In2Ga3As3S3 (No. 25) was studied in r2SCAN+rVV10, where its DOS effective mass m_d* of the conduction band equals 0.13 mₑ, its effective density of states in the conduction band at 300 K equals 1.2e+18 cm^-3, its energy separation between the two lowest conduction bands equals 0.83 eV, its effective hole mass equals 1.1 mₑ, its hole DOS mass m_dh equals 2.1 mₑ and its N_V (300 K) equals 7.4e+19 cm^-3.
Na3Sr2YbSb2As (No. 38) was studied in r2SCAN+rVV10, where its DOS effective mass m_d* of the conduction band equals 0.46 mₑ, its effective density of states in the conduction band at 300 K equals 7.7e+18 cm^-3, its energy separation between the two lowest conduction bands equals 0.19 eV, its hole DOS mass m_dh equals 30 mₑ, its N_V (300 K) equals 4.1e+21 cm^-3 and its energy separation between the two highest valence bands equals 0.00 eV.
Within r2SCAN+U+rVV10, RbMgVCl6 (C2) is found to have a DOS effective mass m_d* of the conduction band of 5.8 mₑ, an effective density of states in the conduction band at 300 K of 3.5e+20 cm^-3, an energy separation to the next conduction band of the same spin of 1.47 eV, an energy separation to the opposite-spin conduction band minimum of 1.21 eV, an effective hole mass of 16 mₑ and a hole DOS mass m_dh of 11 mₑ.
Within r2SCAN+rVV10, C7H4O2ClF (No. 2) is found to have a DOS effective mass m_d* of the conduction band of 4.9 mₑ, an effective density of states in the conduction band at 300 K of 2.7e+20 cm^-3, an energy separation between the two lowest conduction bands of 0.25 eV, an effective hole mass of 6.8 mₑ, a hole DOS mass m_dh of 9.1 mₑ and a N_V (300 K) of 6.9e+20 cm^-3.